{"formula": "amorphous HfO2 with 6.7×10¹⁴ OH/cm²", "case": "reaction [C4H9S]* + ZnEt2 → Et* + [C4H9S]ZnEt (ZnEt2 = diethylzinc) at a full inhibitor layer of butanethiol (bound by BuSH + OH* → C4H9S* + H2O; 3.3 per nm²), 1.19 nm² supercell", "xc": "r²SCAN+rVV10", "remark": "not checked against measurements; in the adsorbed product the ligand only bridges to the surface; one patch of a glass that a learned potential made", "ΔE_rxn (separated reactants → adsorbed products) [eV]": -0.28}